DFT results

When Bi3GaS3TeSe2 (Pm) is calculated with r²SCAN+rVV10, the ΔEf is -0.44 eV per atom.

When La4AuBr5 (lanthanum gold bromide) (C2/m) is calculated with OFR2 (remark: doubtful: it includes the strain energy of another functional's geometry), the ΔEf is -1.75 eV per atom.

When Ga3AlB4N8 (P3m1) is calculated with DFT-r2SCAN, the ΔEf is -0.69 eV per atom.

We ran PBEsol+D3 on KLi2AsBr6 (R-3) (remark: doubtful: it includes the strain energy of another functional's geometry) and found that its ΔEf is -1.45 eV per atom.

We ran DFT (LDA) on Ga3PAsSb (Cm) and found that its ΔEf is -0.23 eV per atom.

When Y5AsSb4 (I4/mmm) is calculated with r²SCAN+rVV10, the ΔEf is -1.48 eV per atom.

We ran PET-OMAD-S (machine-learned potential) on AgGaSTe (I2_12_12_1) and found that its ΔEf is -0.34 eV per atom.

When SnGeSi14C4 (Pm) is calculated with DFT-r2SCAN, the ΔEf is 0.31 eV per atom.